According to HSE06 hybrid DFT, a neutral Ag vacancy defect (next to 8 Ag and 4 Al) in ordered Ag<sub>3</sub>In<sub>0.5</sub>Al<sub>0.5</sub> (space group P4/mmm) (supercell of 32 atoms) has a DOS within ~0.4 eV of E<sub>F</sub> of 0.281 states/eV per atom.